Computed values

hydroxylated m-HfO₂(1̄11) with terminal and bridging OH coverages of 2.3 and 2.3 nm⁻², surface O atom (bonded to 3 Hf, and to Mg of the adsorbate; 1.2 Å below the adsorbate-free surface's top heavy atom) beside intact adsorbed MgCp2, at a coverage of 0.76/nm² by PBEsol ΔSCF on r²SCAN+rVV10 geometries (remark: its lab check passed, but had no case like this; partly dissociated, with a bond stretched by over 18%) → O 1s XPS binding energy referred to the vacuum level of the surface before adsorption and calibrated to a single measured peak 535.10 eV, O 1s binding energy shift relative to the substrate peak -0.25 eV
α-cristobalite SiO₂ (101) with silanol number αOH = 4.9 nm⁻² (single silanols), surface O atom (bonded to Si, and to Sn of the adsorbate; 0.4 Å below the adsorbate-free surface's top heavy atom) beside the adsorbed product of the step O-Sn(NMe2)3* → O-SnH(NMe2)2* + MeN=CH2 (earlier: Sn(NMe2)4 binds at O-H and loses NMe2 as HNMe2), at a coverage of 0.61/nm² by HSE06 ΔSCF on r²SCAN+rVV10 geometries (remark: its lab check passed, but had no case like this; the product may have lower forms) → O 1s XPS binding energy referred to the vacuum level of the surface before adsorption and calibrated to a single measured peak 537.08 eV, O 1s binding energy shift relative to the substrate peak -0.87 eV
hydroxylated alpha-phase Al₂O₃ (0001) with 15.3 × 10¹⁴ bridging OH groups per cm², surface O atom (bonded to H and 2 Al, and to Hf of the adsorbate; donating 2 H bonds to O; level with the adsorbate-free surface's top heavy atom; one of 3 alike) beside intact adsorbed Hf(OMe)4, at a coverage of 0.73/nm² by PBEsol ΔSCF on r²SCAN+rVV10 geometries (remark: its lab check passed, but had no case like this) → O 1s XPS binding energy referred to the vacuum level of the surface before adsorption and calibrated to a single measured peak 535.75 eV, O 1s binding energy shift relative to the substrate peak 1.41 eV
amorphous InGaZnO4 with 6.9 OH per nm², surface O atom (bonded to 2 H and Zn; donating an H bond to Cl, donating an H bond to O; 0.2 Å below the adsorbate-free surface's top heavy atom) beside reacted HCl (split into Cl (on In) and H (on O)), coverage 0.86 per nm² by r²SCAN ΔSCF on r²SCAN+rVV10 geometries (remark: its lab check passed, but had no case like this; one small patch, and a learned potential made the glass; the surface is metastable, as it has a lower form; other products may be lower) → O 1s XPS binding energy referred to the vacuum level of the surface before adsorption and calibrated to a single measured peak 537.42 eV, O 1s binding energy shift relative to the substrate peak 2.87 eV, O 1s BE shift from the substrate line (initial-state part only) 0.91 eV, final-state (screening) contribution to the O 1s binding energy shift from the substrate line 1.96 eV
(110) surface of molybdenum with a 2×1 superstructure of oxygen in threefold hollows at half-monolayer coverage, O atom (bonded to C, and to 2 Mo of the surface; O-C 1.30 Å, O-surface Mo 2.17 to 2.21 Å) of intact adsorbed W(CO)6, at a coverage of 0.89/nm² by r²SCAN ΔSCF on r²SCAN+rVV10 geometries (remark: its lab check passed, but had no case like this; at best metastable, as a reacted form is lower) → O 1s core-electron binding energy (CEBE) from EF on a scale anchored to one measured line 531.59 eV
hydroxylated m-ZrO₂(1̄11) slab with 4.5 bridge-bonded OH per nm² of surface, surface O atom (bonded to 3 Zr, and to Si of the adsorbate; 0.7 Å below the adsorbate-free surface's top heavy atom) beside reacted SiH2Cl2 (split into SiH2 (on O) and 2 × Cl (on Zr)), at a coverage of 0.75/nm² by PBEsol ΔSCF on r²SCAN+rVV10 geometries (remark: its lab check passed, but had no case like this; other products may be lower) → O 1s XPS binding energy referred to the vacuum level of the surface before adsorption and calibrated to a single measured peak 535.75 eV, O 1s binding energy shift relative to the substrate peak 0.93 eV
Ru(0001), with a quarter layer of O in hcp hollows (2×2), surface O atom (bonded to Ru, and to C of the adsorbate; 0.9 Å above the adsorbate-free surface's top heavy atom) beside intact adsorbed thiophene, coverage 0.99 per nm² by PBEsol ΔSCF on r²SCAN+rVV10 geometries (remark: its lab check passed, but had no case like this; partly dissociated, with a bond stretched by over 18%; a bond of the surface opens) → O 1s core-electron binding energy (CEBE) from EF on a scale anchored to one measured line 530.43 eV